Computed values

Within ωB97M-V/SMD//B3LYP-D4 with no outer waters, TiCl2(H2O)4⁺ (aq) (octahedral, doublet) is found to have a smallest Ti–Cl Wiberg bond index (WBI) of 0.67, a highest Wiberg bond index (WBI) between Ti and Cl of 0.83, a smallest Wiberg bond order among the Ti–OH2 bonds of 0.30 and a max Wiberg BO for Ti–aqua bonds of 0.37.

the neutral complex [TiCl3(OH)(H2O)2] in water (distorted octahedral, singlet) was studied in ωB97M-V/SMD//B3LYP-D4 with no outer waters, where its smallest Ti–Cl Wiberg bond index (WBI) equals 0.74, its highest Wiberg bond index (WBI) between Ti and Cl equals 0.93, its titanium–hydroxo Wiberg bond order (WBO) equals 1.22, its smallest Wiberg bond order among the Ti–OH2 bonds equals 0.28 and its max Wiberg BO for Ti–aqua bonds equals 0.29.